{"formula": "polar orthorhombic (Pca21) Hf0.25Zr0.75O2 with Ca on 6.25% of the cation sites and compensating vacancies on 3.12% of the O sites", "case": "stress-free, one quasi-random Zr23Hf7Ca2O62 cell, single domain, axis 1 the long one and 3 along the polarization as counted from fluorite", "xc": "r²SCAN", "remark": "not checked against measurements", "e33 [C/m2]": -1.06, "e31 [C/m2]": -1.19, "e32 [C/m2]": -1.65, "e15 [C/m2]": -0.21, "e24 [C/m2]": 0.60}